| Formula | Space group | Case | experiment | Theory | Calculated bandgap [eV] |
|---|---|---|---|---|---|
| NbW2 | Fmmm, No. 69 | - | - | vdW-DF-C09 | 0.0 |
| HgPbMg2Se4 | P3m1, No. 156 | 2:2 superlattice | - | MS2 | 0.6 |
| Zr2HfTaGe4 | Pmmm, No. 47 | 1:1 superlattice | - | PW91 | 0.0 |
| ordered ZnSe0.5Te0.5 | P3m1, No. 156 | - | ZnSe0.5Te0.5 (alloy, F-43m): band gap = 2.12 eV | HSE03 | 1.2 |
| WSSe | - | atomically thin sheet, 2L, θ = 0°, Se-over-hollow registry | - | HSE06@PBE | 1.6 |
| CsSnI2Br perovskite | P4/mmm, No. 123 | - | CsSnI2Br (phase not stated): optical gap = 1.37 eV (Tauc plot) | LDA | 0.3 |
| CsCaBr3 | P63/mmc | - | - | PBE0@PBE | 6.2 |
| Sc2In2AlGaN6 | Cm, No. 8 | 1:1 superlattice | - | WC | 1.6 |